Calculated properties

formula  space group  case  theory  remark  formation energy [eV]
Pt3 Se8 Sn1  P2/m  neutral selenium antisite on the platinum site (site 3 of 3), 24-atom supercell, referenced to the pure elements  rVV10  -  1.6
C3 N5 Ta3 W5  Pm  neutral nitrogen vacancy defect (site 1 of 5), 32-atom supercell, referenced to the pure elements  HSE06  doubtful: it includes the strain energy of another functional's geometry  1.2
Hf3 In3 Zr1  P63/m  neutral zirconium self-interstitial, 28-atom supercell, referenced to the pure elements  rev-vdW-DF2  doubtful: it includes the strain energy of another functional's geometry  3.8
Al4 As3 In1 P2  I-4m2  neutral aluminum antisite on the arsenic site (next to 4 Al), 30-atom supercell, referenced to the pure elements  SCAN+rVV10  doubtful: it includes the strain energy of another functional's geometry  4.1
Rh4 Sb3 Sr2 Y1  P-4m2  neutral strontium self-interstitial, 30-atom supercell, referenced to the pure elements  PBEsol  -  3.0
Hf3 S6 Se4 Zr2  P3m1  neutral hafnium vacancy defect (next to 6 S), 45-atom supercell, referenced to the pure elements  r2SCAN+rVV10  doubtful: it includes the strain energy of another functional's geometry  7.9
Al4 Ta2 Zr1  I4/mmm  neutral zirconium antisite on the aluminum site, 28-atom supercell, referenced to the pure elements  r2SCAN+SOC  -  1.9
N8 Sc5 Y3  Cm  neutral scandium vacancy defect (site 1 of 5), 32-atom supercell, referenced to the pure elements  r2SCAN  -  10.1
Mo9NiSi6  C2  neutral Mo vacancy (15-fold site), 32-atom cell, from the pure elements  optB88-vdW  doubtful: it includes the strain energy of another functional's geometry  1.6
Al6 P5 Sb1  C2  neutral aluminum vacancy defect (site 3 of 3), 36-atom supercell, referenced to the pure elements  r2SCAN  -  5.3
FrNa2SbS4  I-42m  neutral Sb vacancy, 32-atom cell, from the pure elements  r2SCAN  -  4.5
Al4 Mg1 Pd3 Y2  P-4m2  neutral palladium vacancy defect (8-fold site), 40-atom supercell, referenced to the pure elements  LDA  doubtful: it includes the strain energy of another functional's geometry  2.5